First-principles data

Calculations on CrB-type VB (Cmcm) (+2.4% biaxial strain in the (100) plane) with PET-OMAD-S (machine-learned potential) yield an energy relative to the unstrained cell of 18.10 meV/atom and a mean in-plane stress, positive in tension of 13.09 GPa.
Calculations on Ge<sub>3</sub>Si<sub>11</sub> (R3m) (+2.4% uniaxial strain along [1-100], other dimensions held) with GFN1-xTB (tight binding) yield an energy relative to the unstrained cell of 5.611 meV/atom and a uniaxial stress, positive in tension of 3.257 GPa.
Calculations on ordered Ge<sub>0.5</sub>Sn<sub>0.5</sub>S<sub>0.75</sub>Se<sub>0.25</sub> (R3m) (+3.38% shear strain between [1-100] and [0001]) with rev-vdW-DF2 yield an energy relative to the unstrained cell of 2.340 meV/atom and a shear stress of 0.948 GPa.
With PET-OMat-S (machine-learned potential), we obtain for Na2PbI4 (Cmmm) (-2.4% biaxial strain in the (001) plane) an energy relative to the unstrained cell of 2.947 meV/atom and a mean in-plane stress, positive in tension of -0.506 GPa.
Calculations on In<sub>4</sub>N<sub>3</sub>As (P3m1) (-2.4% uniaxial strain along [0001]) with r²SCAN yield an energy relative to the unstrained cell of 4.526 meV/atom and a uniaxial stress, positive in tension of -3.360 GPa.
Calculations on Hf<sub>2</sub>GeN<sub>4</sub> (I-42d) (-2.4% uniaxial strain along [001]) with GGA-PBEsol yield an energy relative to the unstrained cell of 6.030 meV/atom and a uniaxial stress, positive in tension of -6.525 GPa.
With CHGNet 0.3.0 (machine-learned potential), we obtain for TiMoGe2Si2 (Amm2) (+1% uniaxial strain along [001]) an energy relative to the unstrained cell of 0.771 meV/atom and a uniaxial stress, positive in tension of 1.548 GPa.
Calculations on Sr2GeO4 (I4/mmm) (+2% biaxial strain in the (001) plane) with rigid-ion Morse (force field) yield an energy relative to the unstrained cell of 6.152 meV/atom and a mean in-plane stress, positive in tension of 3.575 GPa.
With GGA-PBEsol, we obtain for MgCN<sub>2</sub> (P6<sub>3</sub>/mmc) (+6.75% shear strain between [1-100] and [0001]) an energy relative to the unstrained cell of 0.729 meV/atom and a shear stress of 0.489 GPa.
With r²SCAN, we obtain for Sc3AlN4 (C2/m) (+0.75% biaxial strain in the (001) plane) an energy relative to the unstrained cell of 1.595 meV/atom and a mean in-plane stress, positive in tension of 3.420 GPa.
Calculations on intermetallic CrMn<sub>2</sub>Ga (Fm-3m) (+2.4% biaxial strain in the (001) plane, other dimensions held) with PET-OMat-S (machine-learned potential) yield an energy relative to the unstrained cell of 11.92 meV/atom and a mean in-plane stress, positive in tension of 6.078 GPa.
Calculations on ordered In<sub>0.5</sub>Ga<sub>0.5</sub>S<sub>0.5</sub>Te<sub>0.5</sub> (P-3m1) (-1.5% biaxial strain in the (0001) plane, other dimensions held) with PET-MAD-S 1.6+D3(BJ) (machine-learned potential) yield an energy relative to the unstrained cell of 3.516 meV/atom and a mean in-plane stress, positive in tension of -1.390 GPa.
Calculations on ordered In<sub>0.2</sub>Al<sub>0.8</sub>N (R-3m) (-0.8% biaxial strain in the (0001) plane) with GGA-PBEsol yield an energy relative to the unstrained cell of 2.412 meV/atom and a mean in-plane stress, positive in tension of -5.149 GPa.
With r²SCAN, we obtain for alpha-quartz GeO2 (P3121) (+1.6% uniaxial strain along [1-100], other dimensions held) an energy relative to the unstrained cell of 0.669 meV/atom and a uniaxial stress, positive in tension of 0.977 GPa.
With GGA-PBEsol, we obtain for V<sub>2</sub>MoO<sub>8</sub> (vanadium molybdenum oxide) (Cmm2) (-1% uniaxial strain along [100]) an energy relative to the unstrained cell of 0.851 meV/atom and a uniaxial stress, positive in tension of -2.053 GPa.
With SevenNet-l3i5 (machine-learned potential), we obtain for orthorhombic CaGeO<sub>3</sub> perovskite (-0.5% uniaxial strain along [001]) an energy relative to the unstrained cell of 0.190 meV/atom and a uniaxial stress, positive in tension of -1.121 GPa.